First-principles data

## intermetallic Mg2Ni (I4/mcm, no. 140)
MACE-MPA-0 (machine-learned potential) results
heat of formation: -0.2 eV/atom
expt.: Mg2Ni (P6222): formation enthalpy = -51.9 kJ/mol, or -0.179 eV/atom